When an O atom (bonded to 1 In, 1 Ga and 1 Zn; 3.72 Å from the defect) at interstitial H (charge -1; as H on metal; nearest metals Zn at 1.6 Å, Ga at 1.7 Å, Zn at 3.0 Å, Zn at 3.2 Å and Ga at 3.3 Å) in amorphous InGaZnO4 is calculated with LAK on r²SCAN geometries (remark: such values missed their lab check; a learned potential made the glass; usually not the lowest form at this charge), the ¹⁷O NMR quadrupolar coupling parameter C_Q is 4.59 MHz.